α-quartz SiO2 (P3221), He migration by the interstitial mechanism, path: the lowest for long-range travel along one line, charge 0; PBEsol (remark: an unconfirmed saddle; not checked against measurements); minimum eigenvalue of ΔPij = Pij(saddle) − ⟨Pij(ground state)⟩, averaged over orientations, P being the elastic dipole tensor (positive for expansion): -1.7 eV; second-largest eigenvalue of the migration dipole tensor P_sad − ⟨Pgs⟩, ground state averaged over its orientations, positive sign for dilation: -0.3 eV; largest principal value of the saddle-point elastic dipole tensor relative to the orientationally averaged ground-state dipole tensor (positive for lattice expansion): 2.3 eV
wurtzite aluminium nitride (No. 186), W hopping between interstitial positions, path: the lowest for long-range travel within one plane, charge +2; PBEsol (remark: the supercell may bias an open shell's anisotropy; not checked against measurements); minimum eigenvalue of ΔPij = Pij(saddle) − ⟨Pij(ground state)⟩, averaged over orientations, P being the elastic dipole tensor (positive for expansion): -0.5 eV; second-largest eigenvalue of the migration dipole tensor P_sad − ⟨Pgs⟩, ground state averaged over its orientations, positive sign for dilation: 11.6 eV; largest principal value of the saddle-point elastic dipole tensor relative to the orientationally averaged ground-state dipole tensor (positive for lattice expansion): 14.4 eV
tetragonal germanium oxide, Cu hopping between interstitial positions, path: the lowest for long-range travel along one line, charge +2; HSE06 (remark: the supercell may bias an open shell's anisotropy; not checked against measurements); minimum eigenvalue of ΔPij = Pij(saddle) − ⟨Pij(ground state)⟩, averaged over orientations, P being the elastic dipole tensor (positive for expansion): -0.6 eV; second-largest eigenvalue of the migration dipole tensor P_sad − ⟨Pgs⟩, ground state averaged over its orientations, positive sign for dilation: 1.3 eV; largest principal value of the saddle-point elastic dipole tensor relative to the orientationally averaged ground-state dipole tensor (positive for lattice expansion): 1.3 eV
wurtzite gallium(III) nitride, Ni hopping between interstitial positions, path: the lowest for long-range travel within one plane, charge +2; PBEsol (remark: a rival form or path lies close; the supercell may bias an open shell's anisotropy; not checked against measurements); minimum eigenvalue of ΔPij = Pij(saddle) − ⟨Pij(ground state)⟩, averaged over orientations, P being the elastic dipole tensor (positive for expansion): 3.2 eV; second-largest eigenvalue of the migration dipole tensor P_sad − ⟨Pgs⟩, ground state averaged over its orientations, positive sign for dilation: 5.9 eV; largest principal value of the saddle-point elastic dipole tensor relative to the orientationally averaged ground-state dipole tensor (positive for lattice expansion): 16.0 eV
cubic Mo (molybdenum) (No. 229), diffusion of the Ga(Mo)-Vac(Mo) complex, path: the lowest for long-range travel; r²SCAN (remark: the same calculation in PBEsol missed its lab check); minimum eigenvalue of ΔPij = Pij(saddle) − ⟨Pij(ground state)⟩, averaged over orientations, P being the elastic dipole tensor (positive for expansion): -4.3 eV; second-largest eigenvalue of the migration dipole tensor P_sad − ⟨Pgs⟩, ground state averaged over its orientations, positive sign for dilation: 0.8 eV; largest principal value of the saddle-point elastic dipole tensor relative to the orientationally averaged ground-state dipole tensor (positive for lattice expansion): 3.0 eV
3C-carborundum (No. 216), Fe hopping between interstitial positions, path: the lowest for long-range travel, charge 0; r²SCAN (remark: not checked against measurements); minimum eigenvalue of ΔPij = Pij(saddle) − ⟨Pij(ground state)⟩, averaged over orientations, P being the elastic dipole tensor (positive for expansion): -6.9 eV; second-largest eigenvalue of the migration dipole tensor P_sad − ⟨Pgs⟩, ground state averaged over its orientations, positive sign for dilation: 6.5 eV; largest principal value of the saddle-point elastic dipole tensor relative to the orientationally averaged ground-state dipole tensor (positive for lattice expansion): 23.1 eV
monoclinic hafnium dioxide (No. 14), Zr hopping between interstitial positions, path: the lowest for long-range travel along one line, charge +4; r²SCAN (remark: a rival form or path lies close; not checked against measurements); minimum eigenvalue of ΔPij = Pij(saddle) − ⟨Pij(ground state)⟩, averaged over orientations, P being the elastic dipole tensor (positive for expansion): -5.0 eV; second-largest eigenvalue of the migration dipole tensor P_sad − ⟨Pgs⟩, ground state averaged over its orientations, positive sign for dilation: 9.4 eV; largest principal value of the saddle-point elastic dipole tensor relative to the orientationally averaged ground-state dipole tensor (positive for lattice expansion): 16.9 eV
CuAu-I ordered InGaAs2, diffusion of the N(As)-Vac(As) complex, an ordered alloy, path: the lowest for long-range travel along one line, charge +1; PBEsol (remark: a rival form or path lies close; not checked against measurements); minimum eigenvalue of ΔPij = Pij(saddle) − ⟨Pij(ground state)⟩, averaged over orientations, P being the elastic dipole tensor (positive for expansion): -7.9 eV; second-largest eigenvalue of the migration dipole tensor P_sad − ⟨Pgs⟩, ground state averaged over its orientations, positive sign for dilation: 8.5 eV; largest principal value of the saddle-point elastic dipole tensor relative to the orientationally averaged ground-state dipole tensor (positive for lattice expansion): 9.4 eV
orthorhombic Si2N2O (disilicon dinitride oxide) (No. 36), Ru hopping between interstitial positions, path: the lowest for long-range travel along one line, charge +1; HSE06 (remark: a rival form or path lies close; the supercell may bias an open shell's anisotropy; not checked against measurements); minimum eigenvalue of ΔPij = Pij(saddle) − ⟨Pij(ground state)⟩, averaged over orientations, P being the elastic dipole tensor (positive for expansion): 1.8 eV; second-largest eigenvalue of the migration dipole tensor P_sad − ⟨Pgs⟩, ground state averaged over its orientations, positive sign for dilation: 3.5 eV; largest principal value of the saddle-point elastic dipole tensor relative to the orientationally averaged ground-state dipole tensor (positive for lattice expansion): 9.4 eV
C54 titanium disilicide (No. 70), diffusion of the Au(Ti)-Vac(Ti) complex, path: the lowest for long-range travel along one line; PBEsol (remark: a rival form or path lies close; not checked against measurements); minimum eigenvalue of ΔPij = Pij(saddle) − ⟨Pij(ground state)⟩, averaged over orientations, P being the elastic dipole tensor (positive for expansion): -0.7 eV; second-largest eigenvalue of the migration dipole tensor P_sad − ⟨Pgs⟩, ground state averaged over its orientations, positive sign for dilation: 5.9 eV; largest principal value of the saddle-point elastic dipole tensor relative to the orientationally averaged ground-state dipole tensor (positive for lattice expansion): 18.3 eV
diamond cubic elemental silicon, Ta hopping between interstitial positions, path: the lowest for long-range travel, charge 0; HSE06 (remark: a change of spin could lower the barrier; the same calculation in r2SCAN missed its lab check); minimum eigenvalue of ΔPij = Pij(saddle) − ⟨Pij(ground state)⟩, averaged over orientations, P being the elastic dipole tensor (positive for expansion): 4.3 eV; second-largest eigenvalue of the migration dipole tensor P_sad − ⟨Pgs⟩, ground state averaged over its orientations, positive sign for dilation: 7.9 eV; largest principal value of the saddle-point elastic dipole tensor relative to the orientationally averaged ground-state dipole tensor (positive for lattice expansion): 14.1 eV
alpha-aluminium oxide, S hopping between interstitial positions, path: the lowest for long-range travel, charge -2; PBEsol (remark: a rival form or path lies close; not checked against measurements); minimum eigenvalue of ΔPij = Pij(saddle) − ⟨Pij(ground state)⟩, averaged over orientations, P being the elastic dipole tensor (positive for expansion): -9.8 eV; second-largest eigenvalue of the migration dipole tensor P_sad − ⟨Pgs⟩, ground state averaged over its orientations, positive sign for dilation: -3.9 eV; largest principal value of the saddle-point elastic dipole tensor relative to the orientationally averaged ground-state dipole tensor (positive for lattice expansion): 5.6 eV
zinc-blende GaAs (F-43m), Si migration by the interstitial mechanism, path: the lowest for long-range travel, charge +2; HSE06 (remark: the same calculation in r2SCAN missed its lab check); minimum eigenvalue of ΔPij = Pij(saddle) − ⟨Pij(ground state)⟩, averaged over orientations, P being the elastic dipole tensor (positive for expansion): -8.0 eV; second-largest eigenvalue of the migration dipole tensor P_sad − ⟨Pgs⟩, ground state averaged over its orientations, positive sign for dilation: -1.3 eV; largest principal value of the saddle-point elastic dipole tensor relative to the orientationally averaged ground-state dipole tensor (positive for lattice expansion): 14.3 eV
fcc metallic rhodium, diffusion of the Zn(Rh)-Vac(Rh) complex, path: the lowest for long-range travel; r²SCAN (remark: a rival form or path lies close; the same calculation in PBEsol missed its lab check); minimum eigenvalue of ΔPij = Pij(saddle) − ⟨Pij(ground state)⟩, averaged over orientations, P being the elastic dipole tensor (positive for expansion): -0.5 eV; second-largest eigenvalue of the migration dipole tensor P_sad − ⟨Pgs⟩, ground state averaged over its orientations, positive sign for dilation: 0.6 eV; largest principal value of the saddle-point elastic dipole tensor relative to the orientationally averaged ground-state dipole tensor (positive for lattice expansion): 10.9 eV
zinc-blende GaP (F-43m), N migration by the interstitial mechanism, path: the lowest for long-range travel, charge -1; HSE06 (remark: not checked against measurements); minimum eigenvalue of ΔPij = Pij(saddle) − ⟨Pij(ground state)⟩, averaged over orientations, P being the elastic dipole tensor (positive for expansion): -4.3 eV; second-largest eigenvalue of the migration dipole tensor P_sad − ⟨Pgs⟩, ground state averaged over its orientations, positive sign for dilation: 2.8 eV; largest principal value of the saddle-point elastic dipole tensor relative to the orientationally averaged ground-state dipole tensor (positive for lattice expansion): 3.1 eV
monoclinic HfZrO4 (hafnium zirconate) (No. 7), Pd hopping between interstitial positions, an ordered alloy, path: the lowest for long-range travel along one line, charge +2; HSE06 (remark: a rival form or path lies close; not checked against measurements); minimum eigenvalue of ΔPij = Pij(saddle) − ⟨Pij(ground state)⟩, averaged over orientations, P being the elastic dipole tensor (positive for expansion): -10.4 eV; second-largest eigenvalue of the migration dipole tensor P_sad − ⟨Pgs⟩, ground state averaged over its orientations, positive sign for dilation: 5.8 eV; largest principal value of the saddle-point elastic dipole tensor relative to the orientationally averaged ground-state dipole tensor (positive for lattice expansion): 26.6 eV
zinc-blende ZnS, diffusion of the O(S)-Vac(S) complex, path: the lowest for long-range travel, charge +2; HSE06 (remark: not checked against measurements); minimum eigenvalue of ΔPij = Pij(saddle) − ⟨Pij(ground state)⟩, averaged over orientations, P being the elastic dipole tensor (positive for expansion): 4.8 eV; second-largest eigenvalue of the migration dipole tensor P_sad − ⟨Pgs⟩, ground state averaged over its orientations, positive sign for dilation: 5.0 eV; largest principal value of the saddle-point elastic dipole tensor relative to the orientationally averaged ground-state dipole tensor (positive for lattice expansion): 10.5 eV
diamond (carbon), Li hopping between interstitial positions, path: the lowest for long-range travel, charge +1; r²SCAN (remark: this method missed its lab check); minimum eigenvalue of ΔPij = Pij(saddle) − ⟨Pij(ground state)⟩, averaged over orientations, P being the elastic dipole tensor (positive for expansion): -9.0 eV; second-largest eigenvalue of the migration dipole tensor P_sad − ⟨Pgs⟩, ground state averaged over its orientations, positive sign for dilation: 9.9 eV; largest principal value of the saddle-point elastic dipole tensor relative to the orientationally averaged ground-state dipole tensor (positive for lattice expansion): 9.9 eV
monoclinic gallia, S hopping between interstitial positions, path: the lowest for long-range travel along one line, charge 0; r²SCAN (remark: a rival form or path lies close; not checked against measurements); minimum eigenvalue of ΔPij = Pij(saddle) − ⟨Pij(ground state)⟩, averaged over orientations, P being the elastic dipole tensor (positive for expansion): -9.8 eV; second-largest eigenvalue of the migration dipole tensor P_sad − ⟨Pgs⟩, ground state averaged over its orientations, positive sign for dilation: -4.5 eV; largest principal value of the saddle-point elastic dipole tensor relative to the orientationally averaged ground-state dipole tensor (positive for lattice expansion): 4.1 eV
orthorhombic nickel monosilicide (No. 62), F hopping between interstitial positions, path: the lowest for long-range travel along one line; r²SCAN (remark: a rival form or path lies close; not checked against measurements); minimum eigenvalue of ΔPij = Pij(saddle) − ⟨Pij(ground state)⟩, averaged over orientations, P being the elastic dipole tensor (positive for expansion): -12.5 eV; second-largest eigenvalue of the migration dipole tensor P_sad − ⟨Pgs⟩, ground state averaged over its orientations, positive sign for dilation: 0.6 eV; largest principal value of the saddle-point elastic dipole tensor relative to the orientationally averaged ground-state dipole tensor (positive for lattice expansion): 3.7 eV
cubic Cu (copper) (No. 225), diffusion of the Ge(Cu)-Vac(Cu) complex, path: the lowest for long-range travel; r²SCAN (remark: a rival form or path lies close; the same calculation in PBEsol missed its lab check); minimum eigenvalue of ΔPij = Pij(saddle) − ⟨Pij(ground state)⟩, averaged over orientations, P being the elastic dipole tensor (positive for expansion): -0.2 eV; second-largest eigenvalue of the migration dipole tensor P_sad − ⟨Pgs⟩, ground state averaged over its orientations, positive sign for dilation: 0.4 eV; largest principal value of the saddle-point elastic dipole tensor relative to the orientationally averaged ground-state dipole tensor (positive for lattice expansion): 5.7 eV
B4 zinc(II) oxide, diffusion of the Ti(Zn)-Vac(Zn) complex, path: the lowest for long-range travel within one plane, charge 0; r²SCAN (remark: a rival form or path lies close; not checked against measurements); minimum eigenvalue of ΔPij = Pij(saddle) − ⟨Pij(ground state)⟩, averaged over orientations, P being the elastic dipole tensor (positive for expansion): -16.0 eV; second-largest eigenvalue of the migration dipole tensor P_sad − ⟨Pgs⟩, ground state averaged over its orientations, positive sign for dilation: -5.5 eV; largest principal value of the saddle-point elastic dipole tensor relative to the orientationally averaged ground-state dipole tensor (positive for lattice expansion): -3.8 eV
rock-salt TiC (Fm-3m), F migration by the interstitial mechanism, path: the lowest for long-range travel; RPBE (remark: a rival form or path lies close; not checked against measurements); minimum eigenvalue of ΔPij = Pij(saddle) − ⟨Pij(ground state)⟩, averaged over orientations, P being the elastic dipole tensor (positive for expansion): -6.8 eV; second-largest eigenvalue of the migration dipole tensor P_sad − ⟨Pgs⟩, ground state averaged over its orientations, positive sign for dilation: 8.9 eV; largest principal value of the saddle-point elastic dipole tensor relative to the orientationally averaged ground-state dipole tensor (positive for lattice expansion): 9.9 eV
fcc iridium (No. 225), diffusion of the Re(Ir)-Vac(Ir) complex, path: the lowest for long-range travel; r²SCAN (remark: a rival form or path lies close; the same calculation in PBEsol missed its lab check); minimum eigenvalue of ΔPij = Pij(saddle) − ⟨Pij(ground state)⟩, averaged over orientations, P being the elastic dipole tensor (positive for expansion): 0.2 eV; second-largest eigenvalue of the migration dipole tensor P_sad − ⟨Pgs⟩, ground state averaged over its orientations, positive sign for dilation: 6.2 eV; largest principal value of the saddle-point elastic dipole tensor relative to the orientationally averaged ground-state dipole tensor (positive for lattice expansion): 21.1 eV
hexagonal lanthanum(III) oxide (No. 164), Ru hopping between interstitial positions, path: the lowest for long-range travel within one plane, charge +1; r²SCAN (remark: the supercell may bias an open shell's anisotropy; not checked against measurements); minimum eigenvalue of ΔPij = Pij(saddle) − ⟨Pij(ground state)⟩, averaged over orientations, P being the elastic dipole tensor (positive for expansion): 4.2 eV; second-largest eigenvalue of the migration dipole tensor P_sad − ⟨Pgs⟩, ground state averaged over its orientations, positive sign for dilation: 7.9 eV; largest principal value of the saddle-point elastic dipole tensor relative to the orientationally averaged ground-state dipole tensor (positive for lattice expansion): 18.9 eV
monoclinic InGaZnO4 (indium gallium zinc oxide) (No. 10), Li hopping between interstitial positions, with its cations ordered, path: the lowest for long-range travel along one line, charge +1; r²SCAN (remark: a rival form or path lies close; not checked against measurements); minimum eigenvalue of ΔPij = Pij(saddle) − ⟨Pij(ground state)⟩, averaged over orientations, P being the elastic dipole tensor (positive for expansion): -1.4 eV; second-largest eigenvalue of the migration dipole tensor P_sad − ⟨Pgs⟩, ground state averaged over its orientations, positive sign for dilation: 3.8 eV; largest principal value of the saddle-point elastic dipole tensor relative to the orientationally averaged ground-state dipole tensor (positive for lattice expansion): 5.6 eV
α-germanium, Mn hopping between interstitial positions, path: the lowest for long-range travel, charge +2; HSE06 (remark: the same calculation in r2SCAN missed its lab check); minimum eigenvalue of ΔPij = Pij(saddle) − ⟨Pij(ground state)⟩, averaged over orientations, P being the elastic dipole tensor (positive for expansion): 0.6 eV; second-largest eigenvalue of the migration dipole tensor P_sad − ⟨Pgs⟩, ground state averaged over its orientations, positive sign for dilation: 3.0 eV; largest principal value of the saddle-point elastic dipole tensor relative to the orientationally averaged ground-state dipole tensor (positive for lattice expansion): 3.0 eV
cubic BN (boron nitride) (No. 216), F hopping between interstitial positions, path: the lowest for long-range travel, charge +1; r²SCAN (remark: depends on the cell's size; not checked against measurements); minimum eigenvalue of ΔPij = Pij(saddle) − ⟨Pij(ground state)⟩, averaged over orientations, P being the elastic dipole tensor (positive for expansion): -15.6 eV; second-largest eigenvalue of the migration dipole tensor P_sad − ⟨Pgs⟩, ground state averaged over its orientations, positive sign for dilation: 12.1 eV; largest principal value of the saddle-point elastic dipole tensor relative to the orientationally averaged ground-state dipole tensor (positive for lattice expansion): 21.0 eV
zircon (ZrSiO4), P hopping between interstitial positions, path: the lowest for long-range travel along one line, charge -1; r²SCAN (remark: a rival form or path lies close; not checked against measurements); minimum eigenvalue of ΔPij = Pij(saddle) − ⟨Pij(ground state)⟩, averaged over orientations, P being the elastic dipole tensor (positive for expansion): -10.9 eV; second-largest eigenvalue of the migration dipole tensor P_sad − ⟨Pgs⟩, ground state averaged over its orientations, positive sign for dilation: -3.0 eV; largest principal value of the saddle-point elastic dipole tensor relative to the orientationally averaged ground-state dipole tensor (positive for lattice expansion): 7.3 eV
rhombohedral lanthanum aluminum oxide, N hopping between interstitial positions, path: the lowest for long-range travel, charge -1; r²SCAN (remark: rough, as the host's stress is far from linear; a rival form or path lies close; not checked against measurements); minimum eigenvalue of ΔPij = Pij(saddle) − ⟨Pij(ground state)⟩, averaged over orientations, P being the elastic dipole tensor (positive for expansion): -9.1 eV; second-largest eigenvalue of the migration dipole tensor P_sad − ⟨Pgs⟩, ground state averaged over its orientations, positive sign for dilation: 4.5 eV; largest principal value of the saddle-point elastic dipole tensor relative to the orientationally averaged ground-state dipole tensor (positive for lattice expansion): 10.9 eV
theta-TaN (P-6m2), Ge migration by the vacancy mechanism, path: the lowest for long-range travel within one plane, on Ta's site, paired with a vacancy of Ta; r²SCAN (remark: a rival form or path lies close; not checked against measurements); minimum eigenvalue of ΔPij = Pij(saddle) − ⟨Pij(ground state)⟩, averaged over orientations, P being the elastic dipole tensor (positive for expansion): 5.1 eV; second-largest eigenvalue of the migration dipole tensor P_sad − ⟨Pgs⟩, ground state averaged over its orientations, positive sign for dilation: 7.0 eV; largest principal value of the saddle-point elastic dipole tensor relative to the orientationally averaged ground-state dipole tensor (positive for lattice expansion): 12.9 eV
fcc elemental silver, diffusion of the Au(Ag)-Vac(Ag) complex, path: the lowest for long-range travel; r²SCAN (remark: a rival form or path lies close; the same calculation in PBEsol missed its lab check); minimum eigenvalue of ΔPij = Pij(saddle) − ⟨Pij(ground state)⟩, averaged over orientations, P being the elastic dipole tensor (positive for expansion): 0.3 eV; second-largest eigenvalue of the migration dipole tensor P_sad − ⟨Pgs⟩, ground state averaged over its orientations, positive sign for dilation: 0.5 eV; largest principal value of the saddle-point elastic dipole tensor relative to the orientationally averaged ground-state dipole tensor (positive for lattice expansion): 5.7 eV